Compound; Symmetry; System; Theory; Remark; Valence band maximum below the vacuum level [eV]; measured
4H-silicon carbide(10-10) surface; P6_3mc, #186; hydrogen-terminated film, 10.7 Å thick; PBE; -; 5.02; -
chalcopyrite CuGaS2; I-42d; (110) surface, 3.8 Å film; LDA; -; 5.86; -
zinc-blende AlAs; F-43m; (110) surface, 4.0 Å film; MS2; -; 5.95; AlAs (F-43m): ionisation energy = 6 eV
Mg3SSe2(11-20) surface; P3m1, #156; 4.2 Å thick film; LDA; -; 6.59; -
tungsten trisulfide (WS3); P4/ncc, #130; 2D form, 2 ML; HSE06@PBE; -; 5.94; -
AgP2BiSe6; R-3, #148; 2D form, 1-layer slab; PBE0@PBE; doubtful: the k-mesh, or the interpolation on it, may be too coarse; 6.76; -
Ga2Al3PSb4(11-20) surface; R3m, #160; 8.5 Å thick film; r2SCAN; -; 5.07; -
hexagonal indium nitride(10-10) surface; -; 12.4 Å thick film; WC; -; 5.20; -
Ca3NAs(0 0 1) surface; Pnma, #62; 13.3 Å thick film; PBEsol; -; 2.04; -
diamond-cubic germanium(0 0 1) surface; Fd-3m, #227; hydrogen-terminated film, 8.6 Å thick; PBE; -; 4.86; -
ZrSnS4; -; sheet; r2SCAN+rVV10; -; 6.94; -
vacancy-ordered double perovskite Rb2PdCl6; Fm-3m; (111) surface, 17.1 Å film; SCAN; -; 7.02; -
Ga2TeSe; -; 2D form; PBEsol+SOC; doubtful; 4.89; -
Si3Ge2Sn; Imm2; (100) surface, 6.1 Å film, hydrogen-capped; PBE; -; 4.62; -
InGaNAs(11-20) surface; P3m1, #156; 7.4 Å thick film; PBEsol; -; 4.67; -
KNa2SbS4(0 0 1) surface; I-42m, #121; 7.8 Å thick film; PBEsol; -; 6.22; -